DFT results

Calculations on TlNO3 (Pmmn) with HSE06 yield a calculated minimum direct energy gap of 4.42 eV.

Experiment gives Fe2O3 (R-3c) a density of 5.3 g/cm³ (native mineral). Experiment gives Fe2O3 (corundum, R-3c) a smallest direct gap of 2.58 eV (photoelectrochemical spectral response). Calculations on Fe2O3 (Cmc21) with HSE06 yield a calculated minimum direct energy gap of 4.29 eV and a ρ of 3.34 g/cm3.

Calculations on RbCdSb (P63/mmc) with HSE06 yield a calculated minimum direct energy gap of 0.75 eV.

Calculations on RhVO4 (Cm) with HSE06 yield a calculated minimum direct energy gap of 1.27 eV.

Calculations on M-type LuTaO4 with PBE yield a calculated minimum direct energy gap of 4.26 eV.

With r2SCAN+rVV10, we obtain for AgCoF5 (C2/c) a calculated minimum direct energy gap of 0.75 eV.

Calculations on LiMgAlF6 (P-31c) with r2SCAN yield a calculated minimum direct energy gap of 8.94 eV.

With r2SCAN+U+rVV10, we obtain for LiMnO2 (Pnma) a calculated minimum direct energy gap of 2.08 eV.

With HSE06, we obtain for trigonal GeSb4Te7 a calculated minimum direct energy gap of 0.40 eV.

With r2SCANh, we obtain for ZnBe2N2 (P42/nmc) a calculated minimum direct energy gap of 4.12 eV and a ρ of 4.43 g/cm3.

Calculations on PdF3 (R-3) with HSE06 yield a calculated minimum direct energy gap of 3.17 eV and a ρ of 5.02 g/cm3.

With HSE06, we obtain for RbBS2 (R-3c) a calculated minimum direct energy gap of 3.86 eV.